HfZrTiTe$_{6}$ (R3) by SCAN+rVV10 -> energy of formation -0.85 eV/atom
Ga$_{2}$AlBP$_{4}$ (P3m1), ε$_{biax}$ = -1.5% in the (10$\bar{1}$0) plane by r2SCAN+rVV10+SOC -> volume 17.7 Å³/atom
HgGaBr$_{4}$ (P$\bar{1}$), pressurized to 1.5 GPa by B1WC -> theoretical band gap 3.36 eV
PbGeSi2O8 (Immm) by GGA-PBEsol -> long-wavelength refractive index (mean over directions) 2.149
Zn$_{2}$BiSbO$_{6}$ (R$\bar{3}$) by SevenNet-0 (machine-learned potential) -> shear modulus (Hill average) 42.73 GPa, Young's modulus (Hill average) 115.4 GPa, elastic constant C11 221.4 GPa, elastic constant C12 113.5 GPa, elastic constant C13 94.40 GPa, elastic constant C33 146.8 GPa
Au2Zn3 (R-3m) by HSE06 hybrid DFT -> theoretical band gap 0.00 eV
In$_{4}$GeSb$_{2}$Se (I$\bar{4}$2m) by r2SCAN meta-GGA (remark: without LO-TO splitting) -> top optical phonon 221 cm-1
HfPtSi (F$\bar{4}$3m) by DFT-LDA -> bulk modulus 183 GPa